Computed values

BaSnF6 (R-3) by r²SCAN+rVV10 → calculated band gap E_g 6.38 eV
Rb2TiBr6 (Fm-3m) by HSE06 → calculated band gap E_g 2.60 eV
O₂PbSr (C2/c, monoclinic) by HSE06 → calculated band gap E_g 2.24 eV
KWO2N (Pmc21) by r²SCAN+rVV10 → calculated band gap E_g 1.73 eV
strontium tellurite (SrTeO₃) (P1, triclinic) by DD-r²SCANH with spin-orbit coupling → calculated band gap E_g 6.26 eV
Ba₃Cd₄Mn₂Sb₆ (C2/m, monoclinic) by HSE06 → calculated band gap E_g 0.92 eV
ClSbSnTe₂ (R3m, rhombohedral) by HSE06 → calculated band gap E_g 1.22 eV
Ca₂NPSr (Cc, monoclinic) by HSE06 → calculated band gap E_g 1.91 eV
SnAsPS (Pmn21) by HSE06 → calculated band gap E_g 0.95 eV
AlSb₂Zr₅ (I4/mcm, tetragonal) by r²SCAN+rVV10 → calculated band gap E_g 0.00 eV
NaPtSe₂Tl (Cmc2₁, orthorhombic) by HSE06 → calculated band gap E_g 0.89 eV
sodium tetrafluoroaluminate (NaAlF₄) (Pnc2, orthorhombic) by HSE06 → calculated band gap E_g 9.21 eV